{"formula": "complex formation equilibrium [Ir(H2O)6]³⁺ + C2H8N2 ⇄ [Ir(C2H8N2)(H2O)4]³⁺ + 2 H2O in aqueous medium", "case": "ligand, in any protonation state: ethylenediamine", "xc": "PBE0-D3(BJ)/SMD//B3LYP-D4 with 12 explicit outer waters", "remark": "the same calculation in ωB97M-V/SMD missed its lab check; the method's mean absolute error on like measurements is 3.3 log units; a structure keeps a stray imaginary mode", "decadic logarithm of the complexation constant at 25 °C": 28.7}
{"formula": "hexagonal La2O3", "sg": "P-3m1", "case": "Bi replacing La, μ_tot(q = +2) = 0 μB, μ_tot(q = +1) = 1 μB", "xc": "DFT-HSE06", "remark": "one charge is never the lowest (negative U)", "(2+/1+) level relative to the valence band maximum [eV]": 1.92, "(2+/1+) level's depth below the conduction band minimum [eV]": 3.32}
{"formula": "AlP (F-43m) with Ge on 6.25% of the Al sites (1.5×10²¹ cm⁻³)", "case": "periodic array of neutral dopants, at the undoped r2SCAN lattice, no spin-orbit coupling", "xc": "HSE06 on r²SCAN geometries", "remark": "this method missed its lab check", "optical effective mass of the undoped host in the rigid-band approximation at the same electron concentration [m_0]": 0.444, "unscreened free-carrier plasma energy from rigid filling of the undoped host's conduction bands to the same electron concentration [eV]": 2.17}
{"formula": "the gas-phase dissociative electron attachment e⁻ + B(NH2)(NHtBu)2 → B(NHtBu)2 + NH2⁻", "xc": "B2GP-PLYP-D3(BJ)//ωB97X-D3(BJ)", "remark": "not checked against measurements", "thermochemical onset at 0 K [eV]": 4.45}
{"formula": "sinoite (Si2N2O)", "case": "Co replacing Si, charge -1, spin 2, about C1 symmetry, nucleus: O with 1 Si at 1.59 Å and 1 Co at 1.79 Å, 1.79 Å from the atom with the most spin", "xc": "DD-PBE0 on HSE06 geometries", "isotropic ¹⁷O HFCC [MHz]": -20.5, "¹⁷O anisotropic HFCC A_aniso (A∥ = A_iso + 2A_aniso) [MHz]": -2.75, "quadrupolar coupling constant χ of oxygen-17 [MHz]": -3.25, "site spin magnetisation (Voronoi-cell integration) [electrons]": 0.178}
{"formula": "reaction CH3CH2OH* → CH2CH2OH* + H* on Ru(0001) precovered with 1.3 hfac per nm²", "case": "1.59 nm² cell, hfac: hexafluoroacetylacetonate", "xc": "rev-vdW-DF2", "remark": "this method missed its lab check on clean surfaces' barriers; any barrier to entering the layer is left out", "transition-state energy relative to the gas-phase reactant [eV]": -0.57}
{"formula": "wurtzite Al0.75Sc0.25N doped with Si (6.25% of cation sites), charge-compensated by cation vacancies (2.08% of cation sites)", "case": "(0001) film, -1% biaxial strain, Al32Sc12Si3N48 SQS cell, homogeneous polarization switching via the h-BN-like structure", "xc": "DFT-PBEsol", "remark": "not checked against measurements", "polarization switching barrier [meV per formula unit]": 308.1, "energy of the polarization-reversed state with respect to the starting state, for a fixed dopant arrangement [meV per formula unit]": -1.9, "half of the polarisation reversal 2P_s along the c-axis [μC/cm²]": 121.1}
{"formula": "Al2O3 on SiO2 (both amorphous)", "case": "O atom (bonded to 3 Al at 1.83 to 1.87 Å; 2.4 Å from the defect's centre; 4.7 Å into the amorphous Al2O3 from the interface) at an O vacancy (charge +2; 3.7 Å into the amorphous Al2O3 from the interface) in a stack", "xc": "PBEsol ΔSCF on HSE06 geometries", "remark": "atoms' shifts narrowly missed their lab check; one small model of the interface; includes a wider rearrangement of the stack", "E_B(O 1s, with defect) − E_B(O 1s, same atom without defect) [eV]": 0.98, "O 1s core-level shift in the initial-state approximation, with respect to the same atom in the absence of the defect [eV]": 1.01, "final-state component of the O 1s CLS vs. the same atom in the defect-free cell [eV]": -0.03}
{"formula": "tetragonal Ru2Al3", "sg": "I4/mmm", "case": "B at an interstitial site, B in its ground-state site, adjacent to 2 Al and 4 Ru, alpha-rhombohedral boron as the reference state", "xc": "PBEsol on rescaled r²SCAN geometries", "remark": "not checked against measurements", "heat of solution without zero-point correction [eV]": 0.91}
{"formula": "clean (110) surface of molybdenum", "case": "band of the C-H stretch of CH3 bonded to N (the higher in wavenumber of 2 such; 2 modes per cell) at the reacting site before the step NMe2* + H* → HNMe2 (earlier: HNMe2 dissociates at a bond to H), cell covering 1.1 square nanometres", "xc": "DFT-PBEsol", "remark": "not checked against measurements", "infrared band strength per cell for out-of-plane polarisation [km/mol]": 49}
{"formula": "amorphous gallium zinc oxide with an atomic Ga:Zn ratio of 5:1", "case": "O atom (bonded to 1 Ga and 2 Zn; 3.85 Å from the defect) at an O vacancy holding two H (charge +2; as one H on metal and a hydroxyl; the missing O was bonded to 3 Ga; nearest metals Ga at 1.6 Å, Ga at 2.6 Å, Ga at 3.0 Å, Ga at 3.3 Å and Ga at 3.3 Å)", "xc": "LAK on r²SCAN geometries", "remark": "such values missed their lab check; a learned potential made the glass", "oxygen-17 quadrupolar coupling C_Q [MHz]": 4.82}
{"formula": "amorphous gallium zinc oxide with an atomic Ga:Zn ratio of 2:1", "case": "O atom (bonded to 2 Ga and 1 Zn; 2.72 Å from the defect) at an O vacancy holding one H (charge +1; as H on metal; the missing O was bonded to 3 Ga; nearest metals Ga at 1.7 Å, Ga at 2.1 Å, Ga at 3.0 Å, Ga at 3.0 Å and Zn at 3.1 Å)", "xc": "DFT-r2SCAN", "remark": "such values missed their lab check; a learned potential made the glass", "oxygen-17 quadrupolar coupling C_Q [MHz]": 4.41, "asymmetry parameter η of the electric field gradient tensor": 0.83}